C1 Ge2 O8 Sn1 (space group Cmm2) | DFT (PBEsol) | effective mass of electrons: 0.19 m₀
Al2 O6 Sn1 Sr1 (space group R32) | DFT (PBEsol) | effective mass of electrons: 0.24 m₀
Al1 Cu2 O4 Sc1 (space group C2/m), under uniaxial strain of -1% in the [010] direction | r2SCAN meta-GGA | effective mass of electrons: 0.69 m₀
Al3PAsSb (space group Cm) | PBE+D3(BJ) (remark: doubtful) | effective mass of electrons: 0.33 m₀